Simulation summary

α-Al2O3(0001), hydroxylated, 15.3 bridging OH groups/nm², reaction (O)2Al(OiPr)* + H2O → (O)2Al(OH)* + iPrOH (co-reactant's ligand exchange; following O-H* + AlMe2(OiPr) → O-AlMe(OiPr)* + CH4 and then O-H* + O-AlMe(OiPr)* → (O)2Al(OiPr)* + CH4; the grafted Al is bonded to one Al, two O and one OH of the surface), lateral cell area of 1.37 nm²; r²SCAN+rVV10; q_Bader of the reacting Al atom at the TS 2.59 e; q_Bader of the reacting H atom at the TS 0.62 e
(101) surface of α-cristobalite SiO2 with 4.9 Q³ silanols per nm², reaction O-AlBr2* + H → O-AlBr* + HBr (ligand's removal by a hydrogen atom; following O-H* + AlBr3 → O-AlBr2* + HBr; the grafted Al is bonded to one O and one OH of the surface), lateral cell size 1.63 nm²; r²SCAN+rVV10 (remark: charges from the smooth valence density); QTAIM charge on the reacting Al atom at the transition state 1.95 e; QTAIM charge on the reacting Br atom at the transition state -0.32 e; QTAIM charge on the reacting H atom at the transition state 0.07 e
Ru(0001) (clean surface), reaction AlMe2(OiPr) → AlMe(OiPr)* + Me* (AlMe2(OiPr) = isopropoxodimethylaluminium) at a full inhibitor layer of aniline (bound by aniline → C6H6N* + ½ H2; 1.9 per nm²), slab cell with a surface area of 1.57 nm²; r²SCAN+rVV10; Bader partial charge on the reacting Al atom in the transition-state structure 2.26 e; Bader partial charge on the reacting C atom in the transition-state structure -0.29 e
fivefold-coordinated site on the α-AlF3 (01-12) surface, ligand transfer F* + TiCl4 → Cl* + TiFCl3, which hands Cl to a top Al atom (originally bonded to 5 F), A = 1.92 nm² per surface cell; r²SCAN+rVV10 (remark: the saddle may be that of another motion); net Bader charge on the reacting Al atom at the saddle point 2.63 e; net Bader charge on the reacting F atom at the saddle point -0.76 e; net Bader charge on the reacting Ti atom at the saddle point 2.11 e; net Bader charge on the reacting Cl atom at the saddle point -0.81 e
Mo(110) (clean surface), reaction AlEt3 → AlEt2* + Et* (AlEt3 = triethylaluminium) at a full inhibitor layer of butanethiol (bound by BuSH → C4H9S* + ½ H2; 5.9 per nm²), slab cell with a surface area of 1.54 nm²; r²SCAN+rVV10 (remark: an unconfirmed saddle; the inhibitors move aside, over an unknown barrier); Bader partial charge on the reacting Al atom in the transition-state structure 1.95 e; Bader partial charge on the reacting C atom in the transition-state structure -0.51 e
bare RuAl(110) surface, etch step CHF3(g) → CHF2 (on 2 Ru) + F (on 1 Al and 1 Ru) (CHF3 breaking its C-F bond), A = 1.00 nm² per surface cell; r²SCAN+rVV10 (remark: r2SCAN+rVV10's magnetism here may be an artefact); net Bader charge on the reacting Al atom at the saddle point 2.06 e; net Bader charge on the reacting C atom at the saddle point 1.53 e; net Bader charge on the reacting F atom at the saddle point -0.81 e
bare AlN(10-10) surface, etch step *AlCl2 + Cl2(g) → *AlCl2-Cl + Cl (on 1 Al and 1 N) (Cl2 splitting its Cl-Cl bond; once the site has reacted with 2 Cl2), A = 0.93 nm² per surface cell; r²SCAN+rVV10 (remark: the saddle covers only a later part of the step); net Bader charge on the reacting Al atom at the saddle point 2.49 e; net Bader charge on the reacting N atom at the saddle point -1.61 e